{"formula": "CdAlSbS", "sg": "Pmn21", "xc": "DD-RSH-CAM with spin-orbit coupling", "calculated band gap [eV]": 1.57}
{"formula": "ordered Mg0.8Cd0.2S", "sg": "R3m, rhombohedral", "xc": "r²SCAN", "calculated band gap [eV]": 2.85}
{"formula": "K2BaCdP2", "sg": "Pmc21", "xc": "r²SCAN", "calculated band gap [eV]": 0.73}
{"formula": "GaAs", "xc": "G0W0 with spin-orbit coupling", "calculated band gap [eV]": 1.46, "lab value": "band gap = 1.43 eV (zincblende)"}